Within DFT (r2SCAN), PtAl₂ [Fm3̄m] (fluorite lattice, pulled along [211], free to deform laterally and in shear) is found to have a lateral strain normal to both the tensile axis and [011̄] at 1% elongation of -0.3 %, a lateral strain normal to both the tensile axis and [011̄] at 2.5% elongation of -0.6 %, a lateral strain normal to both the tensile axis and [011̄] at 5% elongation of -0.9 % and a lateral strain normal to both the tensile axis and [011̄] at 6.2% elongation of -0.6 %.
Within DFT (r2SCAN), IrAl3 [P63/mmc] (Na3As-type structure, in tension along [10-10], other stresses relaxed) is found to have a transverse strain ε_[1̄21̄0] under an applied tensile strain of 1% of -0.7 %, a transverse strain ε_[1̄21̄0] under an applied tensile strain of 2.5% of -1.5 %, a transverse strain ε_[1̄21̄0] under an applied tensile strain of 5% of -2.9 %, a transverse strain ε_[1̄21̄0] under an applied tensile strain of 7.5% of -3.9 %, a transverse strain ε_[1̄21̄0] under an applied tensile strain of 10% of -4.7 % and a transverse strain ε_[1̄21̄0] under an applied tensile strain of 12.5% of -5.5 %.
Ti₂AlC [P6₃/mmc] (MAX phase, tensile loading along [101̄0] under uniaxial-stress conditions) was studied in DFT (r2SCAN), where its transverse strain ε_[1̄21̄0] under an applied tensile strain of 1% equals -0.2 %, its transverse strain ε_[1̄21̄0] under an applied tensile strain of 2.5% equals -0.4 %, its transverse strain ε_[1̄21̄0] under an applied tensile strain of 5% equals -0.7 %, its transverse strain ε_[1̄21̄0] under an applied tensile strain of 7.5% equals -1.0 %, its transverse strain ε_[1̄21̄0] under an applied tensile strain of 10% equals -1.4 % and its transverse strain ε_[1̄21̄0] under an applied tensile strain of 12.5% equals -1.6 %.
Within DFT (r2SCAN), CoAl [Pm-3m] (under a constant hydrostatic pressure of 8 GPa, in tension along [111], other stresses relaxed, stress and strain counted from the hydrostatic state) (remark: run without spin, though a magnetic state lies lower at the highest stress) is found to have a transverse strain ε_[11̄0] under an applied tensile strain of 15% of -2.8 %, a transverse strain ε_[11̄0] under an applied tensile strain of 17.5% of -3.3 %, a transverse strain ε_[11̄0] under an applied tensile strain of 20% of -3.8 %, a transverse strain ε_[11̄0] under an applied tensile strain of 22.5% of -4.3 %, a transverse strain ε_[11̄0] under an applied tensile strain of 25% of -4.7 % and a transverse strain ε_[11̄0] under an applied tensile strain of 27.5% of -5.2 %.
Within DFT (r2SCAN), ZnS [P63mc] (wurtzite structure, in tension along [2-1-10], other stresses relaxed) is found to have a lateral strain normal to both the tensile axis and [0001] at 1% elongation of -0.4 %, a lateral strain normal to both the tensile axis and [0001] at 2.5% elongation of -1.0 %, a lateral strain normal to both the tensile axis and [0001] at 5% elongation of -2.1 %, a lateral strain normal to both the tensile axis and [0001] at 7.5% elongation of -3.1 %, a lateral strain normal to both the tensile axis and [0001] at 10% elongation of -4.2 % and a lateral strain normal to both the tensile axis and [0001] at 12.5% elongation of -5.3 %.
Ga2O3 [C2/m] (β-gallia-type structure, axes b < c < a, β = 104°, in compression along [001], other stresses relaxed) was studied in DFT (r2SCAN) (remark: past the first instability in r2SCAN), where its transverse strain ε_[010] under an applied compressive strain of 12% equals -0.4 %, its transverse strain ε_[010] under an applied compressive strain of 14% equals -0.5 %, its transverse strain ε_[010] under an applied compressive strain of 16% equals -0.6 %, its transverse strain ε_[010] under an applied compressive strain of 18% equals -0.6 %, its transverse strain ε_[010] under an applied compressive strain of 20% equals -0.7 % and its transverse strain ε_[010] under an applied compressive strain of 22% equals -0.8 %.
An ordered substitutional alloy with Al occupying 1/16 of the W sites in W [Im3̄m] (charge-neutral W₁₅Al cell with Pm-3m symmetry, uniaxial tensile loading along [100], all other stress components relaxed to zero) was studied in DFT (r2SCAN), where its transverse strain ε_[010] under an applied tensile strain of 1% equals -0.3 %, its transverse strain ε_[010] under an applied tensile strain of 2.5% equals -0.7 %, its transverse strain ε_[010] under an applied tensile strain of 5% equals -1.4 %, its transverse strain ε_[010] under an applied tensile strain of 7.5% equals -2.1 %, its transverse strain ε_[010] under an applied tensile strain of 10% equals -2.9 % and its transverse strain ε_[010] under an applied tensile strain of 12.5% equals -3.7 %.
Within DFT (r2SCAN), ZrO₂ [P4₂/nmc] (tetragonal phase, tensile loading in the [100] direction, all other stress components relaxed) (remark: past the first instability in r2SCAN) is found to have a lateral strain normal to both the tensile axis and [010] at 17.5% elongation of 3.9 %, a lateral strain normal to both the tensile axis and [010] at 20% elongation of 5.5 %, a lateral strain normal to both the tensile axis and [010] at 22.5% elongation of 6.8 %, a lateral strain normal to both the tensile axis and [010] at 25% elongation of 7.5 %, a lateral strain normal to both the tensile axis and [010] at 27.5% elongation of 7.8 % and a lateral strain normal to both the tensile axis and [010] at 30% elongation of 8.2 %.
Within DFT (r2SCAN), MgAl₂O₄ [Fd3̄m] (spinel, uniaxial-stress tension along [111]) is found to have a lateral strain normal to both the tensile axis and [11̄0] at 15% elongation of -1.6 %, a lateral strain normal to both the tensile axis and [11̄0] at 17.5% elongation of -1.5 %, a lateral strain normal to both the tensile axis and [11̄0] at 20% elongation of -1.3 %, a lateral strain normal to both the tensile axis and [11̄0] at 22.5% elongation of -1.0 % and a lateral strain normal to both the tensile axis and [11̄0] at 25% elongation of -0.8 %.
AlN [F4̄3m] (under [100] uniaxial tensile stress) was studied in DFT (r2SCAN) (remark: past the first instability in r2SCAN), where its lateral strain normal to both the tensile axis and [010] at 37.5% elongation equals -4.1 %, its lateral strain normal to both the tensile axis and [010] at 40% elongation equals -3.9 %, its lateral strain normal to both the tensile axis and [010] at 42.5% elongation equals -3.8 %, its lateral strain normal to both the tensile axis and [010] at 45% elongation equals -3.6 %, its lateral strain normal to both the tensile axis and [010] at 47.5% elongation equals -3.4 % and its lateral strain normal to both the tensile axis and [010] at 50% elongation equals -3.3 %.
An ordered substitutional alloy with S occupying 1/16 of the Ru sites in Ru [P6₃/mmc] (neutral Ru15S cell of symmetry Pm, in tension along [0001], other stresses relaxed) was studied in DFT (r2SCAN) (remark: the cell distorts with no load, and only one orientation of that was followed), where its lateral strain normal to both the tensile axis and [21̄1̄0] at 1% elongation equals -0.3 %, its lateral strain normal to both the tensile axis and [21̄1̄0] at 2.5% elongation equals -0.7 %, its lateral strain normal to both the tensile axis and [21̄1̄0] at 5% elongation equals -1.3 %, its lateral strain normal to both the tensile axis and [21̄1̄0] at 7.5% elongation equals -1.8 %, its lateral strain normal to both the tensile axis and [21̄1̄0] at 8.8% elongation equals -2.1 % and its lateral strain normal to both the tensile axis and [21̄1̄0] at 9.4% elongation equals -2.2 %.
Within DFT-PBEsol, Co [P6₃/mmc] (uniaxial tension along [0001] superimposed on a constant hydrostatic tensile stress of 2 GPa, other stress components relaxed, stress and strain relative to the hydrostatic state) is found to have a transverse strain ε_[21̄1̄0] under an applied tensile strain of 1% of -0.2 %, a transverse strain ε_[21̄1̄0] under an applied tensile strain of 2.5% of -0.5 %, a transverse strain ε_[21̄1̄0] under an applied tensile strain of 5% of -0.9 %, a transverse strain ε_[21̄1̄0] under an applied tensile strain of 7.5% of -1.3 % and a transverse strain ε_[21̄1̄0] under an applied tensile strain of 10% of -1.6 %.
WC [P6̄m2] (WC structure, under uniaxial tensile stress along [0001]) was studied in DFT (r2SCAN) (remark: past the first instability in r2SCAN), where its transverse strain ε_[21̄1̄0] under an applied tensile strain of 15% equals -2.1 %, its transverse strain ε_[21̄1̄0] under an applied tensile strain of 17.5% equals -2.4 %, its transverse strain ε_[21̄1̄0] under an applied tensile strain of 20% equals -2.7 %, its transverse strain ε_[21̄1̄0] under an applied tensile strain of 22.5% equals -3.1 %, its transverse strain ε_[21̄1̄0] under an applied tensile strain of 25% equals -3.5 % and its transverse strain ε_[21̄1̄0] under an applied tensile strain of 27.5% equals -3.9 %.
Within DFT (r2SCAN), TiAl₃ [I4/mmm] (D0₂₂, [001] uniaxial-stress tension (transverse and shear stresses zero)) is found to have a transverse strain ε_[100] under an applied tensile strain of 15% of -1.3 %, a transverse strain ε_[100] under an applied tensile strain of 17.5% of -1.3 % and a transverse strain ε_[100] under an applied tensile strain of 20% of -1.4 %.
Within DFT (r2SCAN), Sn [I4₁/amd] (β-tin-type (A5) structure, tensile loading along [100] with all remaining stresses relaxed to zero) is found to have a lateral strain normal to both the tensile axis and [010] at 1% elongation of -0.2 %, a lateral strain normal to both the tensile axis and [010] at 2.5% elongation of -0.1 %, a lateral strain normal to both the tensile axis and [010] at 3.8% elongation of 0.1 %, a lateral strain normal to both the tensile axis and [010] at 4.4% elongation of 0.4 % and a lateral strain normal to both the tensile axis and [010] at 4.7% elongation of 0.7 %.
Within DFT (r2SCAN), an ordered substitutional alloy with Te occupying 1/16 of the Mo sites in Mo [Im3̄m] (charge-neutral Mo₁₅Te cell with Pm-3m symmetry, uniaxial tensile loading along [100], all other stress components relaxed to zero) is found to have a transverse strain ε_[010] under an applied tensile strain of 13.4% of -4.0 %, a transverse strain ε_[010] under an applied tensile strain of 15% of -4.6 % and a transverse strain ε_[010] under an applied tensile strain of 17.5% of -5.7 %.